Calculated properties

1. Ni-on-Al substitutional defect at a CsCl-type RuAl Σ5 (310)[001] symmetric tilt CSL boundary, solute concentration per unit boundary area: 3.55 nm⁻²: LDA (remark: the functionals differ on the solute's moment) nickel solute magnetic moment 0.00 μ_B